{"compound": "AuSiF6", "space_group": "P-1", "method": "HSE", "calculated bandgap energy [eV]": 3.24}